First-principles data

## Pb<sub>2</sub>Zn<sub>3</sub>S<sub>5</sub> (R3m), pressure: 3 GPa
DFT-HSE06 results
change in volume: -5.527 %

## CoCuO<sub>4</sub> (I4<sub>1</sub>md), pressure: 8 GPa
DFT-PBEsol results
change in volume: -3.514 %

## PtAgF<sub>6</sub> (R-3), pressure: 8 GPa
DFT-r2SCAN results
change in volume: -12.19 %

## RuIrCo (P3m1), pressure: 12 GPa
DFT-PBEsol results
change in volume: -3.521 %

## CClN (I4mm), pressure: 1.5 GPa
HSE06+D3 results
change in volume: -15.87 %

## HfZrTi<sub>6</sub>Mn<sub>4</sub> (I4/mmm), pressure: 5 GPa
DFT-r2SCAN results
change in volume: -3.325 %

## C<sub>15</sub>Bi<sub>2</sub>O<sub>15</sub>W<sub>3</sub> (P-1), pressure: 0.5 GPa
r2SCAN+rVV10 results
change in volume: -3.735 %

## K2BaSnI6 (R3), at 1 GPa
DFT-HSE06 results
change in volume: -6.327 %

## ordered In<sub>0.8</sub>Ga<sub>0.2</sub>Sb (R-3m), pressure: 2 GPa
DFT-r2SCAN results
change in volume: -3.183 %

## Y4N3 (R-3m), at 16 GPa
DFT-r2SCAN results
change in volume: -10.47 %

## Sc<sub>2</sub>InGa<sub>2</sub>N<sub>5</sub> (R3m), pressure: 3 GPa
DFT-r2SCAN results
change in volume: -1.346 %

## TlLi<sub>2</sub>BiCl<sub>6</sub> (R-3), pressure: 0.5 GPa
DFT-HSE06 results
change in volume: -2.982 %

## Ag<sub>2</sub>PbSnO<sub>4</sub> (P-6m2), pressure: 9 GPa
DFT-r2SCAN results
change in volume: -7.643 %

## Sr<sub>4</sub>Sc<sub>2</sub>C (I4<sub>1</sub>/amd), pressure: 1.5 GPa
DFT-r2SCAN results
change in volume: -5.738 %

## Cs<sub>2</sub>NaSbO<sub>4</sub> (I-4), pressure: 1.5 GPa
DFT-HSE06 results
change in volume: -4.680 %

## TiNbMo<sub>2</sub>O<sub>6</sub> (R3), pressure: 10 GPa
DFT-r2SCAN results
change in volume: -4.607 %

## Sc5P4S (I4/mmm), at 3 GPa
DFT-r2SCAN results
change in volume: -2.712 %

## MnNi<sub>5</sub>Cu<sub>2</sub> (I4/mmm), pressure: 8 GPa
DFT-PBEsol results
change in volume: -3.804 %

## OsBi<sub>6</sub>O<sub>12</sub> (R-3), pressure: 8 GPa
DFT-r2SCAN results
change in volume: -6.623 %

## Ti<sub>3</sub>GaN<sub>2</sub> (P6<sub>3</sub>/mmc), pressure: 10 GPa
DFT-r2SCAN results
change in volume: -4.519 %

## KTlI<sub>2</sub> (R-3m), pressure: 4 GPa
DFT-HSE06 results
change in volume: -17.88 %

## AgAl3Bi2Se2 (P-4m2), at 1 GPa
DFT-HSE06 results
change in volume: -1.948 %

## SnH<sub>2</sub>F<sub>2</sub> (C2/c), pressure: 1 GPa
r2SCAN+D3(BJ) results
remark: doubtful
change in volume: -7.764 %

## bromoform (CHBr<sub>3</sub>) (P6<sub>3</sub>), pressure: 1.5 GPa
HSE06+D3 results
change in volume: -15.88 %

## Y<sub>3</sub>C<sub>2</sub> (R-3m), pressure: 0.5 GPa
DFT-r2SCAN results
change in volume: -0.921 %

## tetragonal molybdenum monoboride, pressure: 2 GPa
DFT-r2SCAN results
change in volume: -0.609 %

## CH4N2Se (P4/nmm), at 0.5 GPa
HSE06+D3 results
change in volume: -2.516 %

## Ti6Al2O (P-3m1), at 6 GPa
DFT-r2SCAN results
change in volume: -3.888 %

## Nb<sub>8</sub>Re (I4/mmm), pressure: 4 GPa
DFT-r2SCAN results
change in volume: -2.002 %

## IrAl<sub>8</sub> (I4/mmm), pressure: 20 GPa
DFT-r2SCAN results
change in volume: -11.98 %

## BaOsF6 (R-3m), at 10 GPa
DFT-HSE06 results
change in volume: -12.40 %

## Ti<sub>5</sub>Te<sub>4</sub> (I4/m), pressure: 1.5 GPa
DFT-r2SCAN results
change in volume: -2.042 %